Calculated properties

nitrogen incorporated in place of oxygen in an amorphous oxide of In, Ga and Zn in the atomic ratio 1:4:1, at an O site originally bonded to Ga at 1.88 Å, Ga at 1.89 Å, Ga at 2.00 Å by DD-PBE0 (remark: a learned potential made the glass; not checked against measurements, and a related check on crystals missed; a single hole may be bound too weakly; one site in one model; may include the glass's own relaxation; includes a lasting rearrangement of the glass) → donor ionization energy (+1/0) 1.82 eV, charge-state transition level (+1/0) referenced to the VBM 2.34 eV
interstitial O2 in an amorphous In–Ga–Zn oxide with atomic ratio In:Ga:Zn = 1:2:1, mean over sites beside voids by r2SCAN (remark: a learned potential made the glass; not checked against measurements, and a related check on crystals missed) → charge-state transition level (0/-2) under the CBM 0.46 eV, charge-state transition level (0/-1) under the CBM 0.59 eV, charge-state transition level (-1/-2) under the CBM 0.33 eV
substitutional N at the O site in low-density amorphous InGaZnO4 (ρ = 4.75 g/cm³), at an O site originally bonded to Ga at 1.83 Å, Zn at 2.00 Å, In at 2.06 Å by DD-PBE0 (remark: a learned potential made the glass; not checked against measurements, and a related check on crystals missed; a single hole may be bound too weakly; one site in one model) → donor ionization energy (+1/0) 2.10 eV, charge-state transition level (0/-1) under the CBM 1.05 eV, charge-state transition level (+1/0) referenced to the VBM 2.13 eV, acceptor ionization energy (0/-1) 3.18 eV
interstitial O in amorphous In-Ga-O with an In/Ga atomic ratio of 3/1, at a site where it rests at charge 0 as a peroxide ion, with O bonded to In at 2.12 Å, In at 2.13 Å, In at 2.63 Å, and O bonded to In at 2.16 Å, In at 2.41 Å, In at 2.54 Å by HISS (remark: a learned potential made the glass; not checked against measurements, and a related check on crystals missed; one site in one model) → charge-state transition level (0/-2) under the CBM 0.92 eV, charge-state transition level (0/-2) referenced to the VBM 2.22 eV